Compound, Symmetry, Functional, Elastic shear modulus [GPa], Young's modulus of elasticity [GPa]
B20 OsSi, -, DFT (r2SCAN), 88, 233
AlAg2Hf4N2, "P63/mmc, #194", DFT (r2SCAN), 78, 199
Fe5Mn3VMg6H30, "P1, #1", DFT (r2SCAN), 59, 142
Pd6ThNa, "P4/mmm, #123", DFT (r2SCAN), 41, 111